{"compound": "bixbyite In2O3", "space_group": "Ia-3", "system": "Te on O's site, net spin 0 μB at charge +6 and 1 μB at charge +5, in a metastable form at charge +6", "method": "DD-r²SCAN", "remark": "it has rearranged away from the named sites; a lower state was found; one charge is never the lowest (negative U); an unsure charge correction", "mass-weighted atomic displacement between the relaxed +6 and +5 charge states [amu^½ Å]": 7.37, "maximum ionic displacement between the +6 and +5 charge states [Å]": 0.65}
{"compound": "4H-SiC", "system": "Si-on-C antisite defect next to O in an interstitial position, C k-site, spin moment 0 μB at q = +2, 1 μB at q = +1, not the ground-state structure at q = +2 but a metastable one", "method": "HSE06", "remark": "one charge is never the lowest (negative U)", "mass-weighted atomic displacement between the relaxed +2 and +1 charge states [amu^½ Å]": 3.67, "maximum ionic displacement between the +2 and +1 charge states [Å]": 0.44}
{"compound": "c-Si", "system": "Ge on a lattice site next to Te on a lattice site, μ_tot(q = +1) = 1 μB, μ_tot(q = 0) = 0 μB", "method": "DD-r²SCAN", "remark": "depends on the cell's size", "mass-weighted atomic displacement between the relaxed +1 and 0 charge states [amu^½ Å]": 0.41, "maximum ionic displacement between the +1 and 0 charge states [Å]": 0.04}
{"compound": "orthorhombic HfO2", "space_group": "Pca2_1", "system": "substitutional C impurity at the O site, O sublattice position coordinated by 4 Hf atoms, mean separation 2.18 Å, total spin magnetization 0 μB (charge state +2), 1 μB (charge state +1), metastable state of the +2 defect", "method": "HSE06", "mass-weighted atomic displacement between the relaxed +2 and +1 charge states [amu^½ Å]": 3.48, "maximum ionic displacement between the +2 and +1 charge states [Å]": 0.27}
{"compound": "α-quartz SiO2", "system": "substitutional P impurity at the Si site next to interstitial O, spin magnetic moments of 1 and 0 μB in charge states 0 and -1, respectively, metastable in charge state -1", "method": "r2SCAN", "mass-weighted atomic displacement between the relaxed 0 and -1 charge states [amu^½ Å]": 3.15, "maximum ionic displacement between the 0 and -1 charge states [Å]": 0.43}
{"compound": "zircon-type HfSiO4", "system": "substitutional Ge impurity at the Hf site, μ_tot(q = -1) = 1 μB, μ_tot(q = -2) = 0 μB", "method": "DD-r²SCAN", "remark": "one charge is never the lowest (negative U)", "mass-weighted atomic displacement between the relaxed -1 and -2 charge states [amu^½ Å]": 3.78, "maximum ionic displacement between the -1 and -2 charge states [Å]": 0.32}
{"compound": "zinc-blende CdTe", "space_group": "F-43m", "system": "interstitial Te, μ_tot(q = +1) = 1 μB, μ_tot(q = 0) = 0 μB", "method": "HSE06", "mass-weighted atomic displacement between the relaxed +1 and 0 charge states [amu^½ Å]": 9.19, "maximum ionic displacement between the +1 and 0 charge states [Å]": 0.31}
{"compound": "β-Si3N4", "system": "substitutional C impurity at the Si site next to a substitutional Ti impurity at the Si site, spin magnetic moments of 1 and 0 μB in charge states -1 and -2, respectively, metastable in charge state -2", "method": "DD-r²SCAN", "remark": "it has rearranged away from the named sites", "mass-weighted atomic displacement between the relaxed -1 and -2 charge states [amu^½ Å]": 5.35, "maximum ionic displacement between the -1 and -2 charge states [Å]": 0.63}
{"compound": "Si vacancy near the interface between SiO2 and relaxed Si0.75Ge0.25(001)", "system": "1.2 Å into the Si0.75Ge0.25 from interface 1, at a site bonded to 1 Ge + 1 O + 2 Si", "method": "HSE06", "remark": "one site in one model; includes a wider rearrangement of the stack; its rebonding leaves an atom further out short of a bond; not converged with the cell's size; this method missed its lab check; includes rebonding", "ΔQ between the relaxed geometries of charge states 0 and -1 [amu^½ Å]": 8.8}
{"compound": "wurtzite AlN", "space_group": "P63mc", "system": "Ir on Al's site, net spin 0 μB at charge +2 and 1 μB at charge +1", "method": "DD-r²SCAN", "mass-weighted atomic displacement between the relaxed +2 and +1 charge states [amu^½ Å]": 1.33, "maximum ionic displacement between the +2 and +1 charge states [Å]": 0.14}
{"compound": "sapphire (Al2O3)", "system": "substitutional Ga impurity at the Al site next to H in an interstitial position, spin magnetic moments of 0 and 1 μB in charge states +1 and 0, respectively, metastable in charge state +1", "method": "DD-r²SCAN", "remark": "one charge is never the lowest (negative U)", "mass-weighted atomic displacement between the relaxed +1 and 0 charge states [amu^½ Å]": 2.20, "maximum ionic displacement between the +1 and 0 charge states [Å]": 1.03}
{"compound": "rhombohedral AlLaO3", "space_group": "R-3c", "system": "substitutional Ni impurity at the Al site, μ_tot(q = +1) = 0 μB, μ_tot(q = 0) = 1 μB", "method": "HSE06", "mass-weighted atomic displacement between the relaxed +1 and 0 charge states [amu^½ Å]": 2.29, "maximum ionic displacement between the +1 and 0 charge states [Å]": 0.16}
{"compound": "ZrHfO4", "space_group": "Pc", "system": "substitutional Ta impurity at the Hf site next to H in an interstitial position, spin magnetic moments of 1 and 0 μB in charge states -1 and -2, respectively, metastable in charge state -1", "method": "HSE06", "mass-weighted atomic displacement between the relaxed -1 and -2 charge states [amu^½ Å]": 4.40, "maximum ionic displacement between the -1 and -2 charge states [Å]": 0.33}
{"compound": "diamond-cubic Ge", "system": "Al on a lattice site next to In on a lattice site, μ_tot(q = 0) = 0 μB, μ_tot(q = -1) = 1 μB", "method": "HISS", "remark": "the pair isn't bound at some charges", "mass-weighted atomic displacement between the relaxed 0 and -1 charge states [amu^½ Å]": 2.29, "maximum ionic displacement between the 0 and -1 charge states [Å]": 0.16}
{"compound": "oxygen vacancy near the HfSiO4/Si(001) interface", "system": "depth 7.4 Å in the amorphous HfSiO4 from interface 2, the bottom (001) face of Si against HfSiO4, site with 1 Hf + 1 Si neighbours", "method": "HSE06", "remark": "one site in one model; not converged with the cell's size; a lower structure may be missing; this method missed its lab check; includes rebonding", "ΔQ between the relaxed geometries of charge states +2 and 0 [amu^½ Å]": 25.8}
{"compound": "baddeleyite (ZrO2)", "system": "substitutional Pt impurity at the Zr site, μ_tot(q = +2) = 2 μB, μ_tot(q = +1) = 1 μB", "method": "r2SCAN", "remark": "the same atoms are lower as another defect; one charge would lose its carrier to a band", "mass-weighted atomic displacement between the relaxed +2 and +1 charge states [amu^½ Å]": 1.23, "maximum ionic displacement between the +2 and +1 charge states [Å]": 0.08}
{"compound": "interstitial C defect in the near-interface region of an Al2O3/4H-SiC(0001) stack", "system": "4.4 Å from the C-face 4H-SiC (000-1) interface (interface 2) into the amorphous Al2O3, (1 Al + 2 O) bonded at q = +2, (3 Al + 1 O) bonded at q = -2", "method": "HSE06", "remark": "one site in one model; includes a wider rearrangement of the stack; this method missed its lab check; includes rebonding", "ΔQ between the relaxed geometries of charge states +2 and 0 [amu^½ Å]": 22.7}
{"compound": "wurtzite ZnO", "space_group": "P63mc", "system": "S on O's site next to a vacancy of O, net spin 0 μB at charge +2 and 1 μB at charge +1, in a metastable form at charge +1", "method": "DD-r²SCAN", "remark": "one charge is never the lowest (negative U)", "mass-weighted atomic displacement between the relaxed +2 and +1 charge states [amu^½ Å]": 6.65, "maximum ionic displacement between the +2 and +1 charge states [Å]": 0.47}
{"compound": "vacant O site near the amorphous SiO2/monolayer MoS2 interface", "system": "distance to interface 1 = 4.1 Å, in a-SiO2, Si coordination number 2", "method": "HSE06+D3(BJ)", "remark": "one site in one model; one charge is only metastable; this method missed its lab check; includes rebonding", "ΔQ between the relaxed geometries of charge states +1 and 0 [amu^½ Å]": 13.7}
{"compound": "C", "space_group": "Fd-3m", "system": "Au on C's site, net spin 1 μB at charge +2 and 2 μB at charge +1", "method": "HSE06", "remark": "the spin is unsure", "mass-weighted atomic displacement between the relaxed +2 and +1 charge states [amu^½ Å]": 1.41, "maximum ionic displacement between the +2 and +1 charge states [Å]": 0.09}
{"compound": "anatase (TiO2)", "system": "substitutional Al impurity at the Ti site, μ_tot(q = 0) = 1 μB, μ_tot(q = -1) = 0 μB", "method": "HISS", "remark": "the same atoms are lower as another defect", "mass-weighted atomic displacement between the relaxed 0 and -1 charge states [amu^½ Å]": 2.33, "maximum ionic displacement between the 0 and -1 charge states [Å]": 0.22}
{"compound": "monoclinic Ga2O3", "system": "substitutional Sr impurity at the Ga site, Ga sublattice position coordinated by 6 O atoms, mean separation 2.00 Å, total spin magnetization 2 μB (charge state +1), 1 μB (charge state 0), metastable state of the 0 defect", "method": "HSE06", "remark": "the same atoms are lower as another defect", "mass-weighted atomic displacement between the relaxed +1 and 0 charge states [amu^½ Å]": 2.59, "maximum ionic displacement between the +1 and 0 charge states [Å]": 0.22}
{"compound": "tetragonal TiSrO3", "system": "substitutional vanadium impurity at the Ti site, μ_tot(q = 0) = 1 μB, μ_tot(q = -1) = 2 μB", "method": "DD-r²SCAN", "remark": "depends on the cell's size; may include a distortion of the host itself", "mass-weighted atomic displacement between the relaxed 0 and -1 charge states [amu^½ Å]": 2.47, "maximum ionic displacement between the 0 and -1 charge states [Å]": 0.22}
{"compound": "interstitial O near the interface of amorphous HfO2 on amorphous InGa3Zn2O8", "system": "0.1 Å into the amorphous HfO2 from interface 2, bonded to 1 In + 2 O at charge +2, bonded to 2 Ga + 1 In + 1 Zn at charge -2", "method": "HSE06", "remark": "one site in one model; the glass itself may hold the carrier; the defect moves or rebonds away from this site; its depth differs with its charge; this method missed its lab check; includes rebonding", "ΔQ between the relaxed geometries of charge states +2 and +1 [amu^½ Å]": 27.1}